Calculations on the lanthanum cerium antimonide LaCeSb (space group I4/mmm, No. 139) with PBE yield a largest atomic moment of 0.53 μB, a magnetisation of 0.00 T, a size of the spin polarisation at Fermi level of 0.0 % and a lead of parallel spins over the best other order of -1 meV per magnetic atom.

With r²SCAN, we obtain for Gd4O2N2Se (space group R-3m, No. 166) a largest atomic moment of 6.90 μB, a magnetisation of 0.00 T and a lead of parallel spins over the best other order of -3 meV per magnetic atom.

With r2SCAN+U, we obtain for K2NiF5 (space group Pbam) a largest atomic moment of 0.91 μB, a magnetisation of 0.00 T and a lead of parallel spins over the best other order of -81 meV per magnetic atom.

Calculations on the Lu-Np-Sc-Pt compound Lu2NpSc2Pt5 (space group Cmcm, No. 63) with r²SCAN yield a largest atomic moment of 3.58 μB and a size of the spin polarisation at Fermi level of 9 %.